PtNiAl3 in P3m1, +1% (0001) biaxial strain by PBE => out-of-plane strain ε⊥ for the (0001) orientation -0.478 %
Ga2NP in P3m1, -1% (0001) biaxial strain by PBE => out-of-plane strain ε⊥ for the (0001) orientation 0.438 %
lithium hexafluorophosphate in R-3, +3% (0001) biaxial strain by PBE => out-of-plane strain ε⊥ for the (0001) orientation -1.329 %
copper indium diselenide in P3m1, +2% (0001) biaxial strain by PBEsol => out-of-plane strain ε⊥ for the (0001) orientation -1.259 %
Sc6FeSb2 in P-62m, -2% (0001) biaxial strain by PBEsol => out-of-plane strain ε⊥ for the (0001) orientation 1.918 %
Zr4Ti2NbN7 in R-3m, -0.5% (0001) biaxial strain by PBE => out-of-plane strain ε⊥ for the (0001) orientation 0.447 %
RuCo2PtSi8 in R3m, -2% (0001) biaxial strain by PBE => out-of-plane strain ε⊥ for the (0001) orientation 2.958 %
BiAlSb2Te6 in R3m, +1.6% (0001) biaxial strain by r²SCAN+D3(BJ) => out-of-plane strain ε⊥ for the (0001) orientation -1.697 %
LiNaClBr in R3m, +3% (0001) biaxial strain by PBE => out-of-plane strain ε⊥ for the (0001) orientation -1.889 %
Pb2SbBr in P3m1, +1.5% biaxial strain in the (0001) plane by r2SCAN => out-of-plane strain ε⊥ for the (0001) orientation -1.956 %
HfMoN2 in P-6m2, -0.75% biaxial strain in the (0001) plane by PBEsol => out-of-plane strain ε⊥ for the (0001) orientation 0.669 %
NbSbBr in P3m1, +1% (0001) biaxial strain by PBE+D3(BJ) => out-of-plane strain ε⊥ for the (0001) orientation -0.622 %
GaAlN2 in R3m, +1% (0001) biaxial strain by PBE => out-of-plane strain ε⊥ for the (0001) orientation -0.372 %
CdZnS2 in P3m1, -2.4% (0001) biaxial strain by PBE => out-of-plane strain ε⊥ for the (0001) orientation 1.664 %
TiMoS3Se in P3m1, +0.75% (0001) biaxial strain by rev-vdW-DF2 => out-of-plane strain ε⊥ for the (0001) orientation -0.315 %
TiWN in P31m, -2.4% biaxial strain in the (0001) plane by PBE => out-of-plane strain ε⊥ for the (0001) orientation 2.197 %
PbGe2SnTe5 in P3m1, +2% (0001) biaxial strain by rev-vdW-DF2 => out-of-plane strain ε⊥ for the (0001) orientation -2.566 %
GeBi2I2 in R-3m, +2.4% (0001) biaxial strain by PBE+D3(BJ) => out-of-plane strain ε⊥ for the (0001) orientation -1.920 %
tungsten carbide in R3m, -1.2% (0001) biaxial strain by rev-vdW-DF2 => out-of-plane strain ε⊥ for the (0001) orientation 0.860 %
Ga8Se5S3 in P3m1, -1% (0001) biaxial strain by r²SCAN+D3(BJ) => out-of-plane strain ε⊥ for the (0001) orientation 0.515 %
Sn2CGe in R3m, +2.25% biaxial strain in the (0001) plane by LDA => out-of-plane strain ε⊥ for the (0001) orientation -1.196 %
In2Ga3YN6 in P3m1, +1.5% (0001) biaxial strain by PBEsol => out-of-plane strain ε⊥ for the (0001) orientation -1.045 %
ScIn2GaN4 in P3m1, -2.4% biaxial strain in the (0001) plane by PBE => out-of-plane strain ε⊥ for the (0001) orientation 1.761 %
TaNbCo6 in P-6m2, -2.4% biaxial strain in the (0001) plane by PBEsol => out-of-plane strain ε⊥ for the (0001) orientation 1.497 %